| Crystal | System | Functional | Remark | Result |
|---|---|---|---|---|
| (2×2)-O_hcp/Ru(0001) at θ_O = 0.25 | surface Ru atom (bonded to 9 Ru, and to O of the adsorbate; 1.1 Å below the adsorbate-free surface's top heavy atom) beside intact adsorbed MoOCl4, adsorbed at an areal density of 0.99/nm² | RPBE ΔSCF on r²SCAN+rVV10 geometries | its lab check passed, but had no case like this; at best metastable, as a reacted form is lower | BE(Ru 3d5/2) relative to the Fermi edge with single-line experimental calibration 279.69 eV; Ru 3d5/2 core-level shift with respect to the substrate line -0.30 eV |
| aqueous [InF4(H2O)2]⁻ | octahedral, singlet | B3LYP-D4/C-PCM with no outer waters | - | O–H bond length for the most positively charged H 0.972 Å; zero-point vibrational energy 142.2 kJ/mol; ligancy of In 6 |
| SnO2:Cl (P42/mnm, 1.04% of O sites, [Cl] = 5.7×10²⁰ cm⁻³) | neutral dopant superlattice, r2SCAN cell parameters of the undoped host, mm2 (C2v) symmetry at the dopant, SOC excluded | LAK on r²SCAN geometries | not checked against measurements; another form is close in energy, and other methods may prefer it | free-electron density normalized to the dopant density (n/N_dop) 1 |
| amorphous multicomponent oxide with In, Ga and Zn cations in a mole ratio of 10:1:1 | In atom (bonded to 6 O at 2.12 to 2.21 Å), melt-quench model no. 3, without defects | LAK on r²SCAN geometries | such values missed their lab check, which had only other elements; a learned potential made the glass | C_Q(¹¹⁵In) 72 MHz |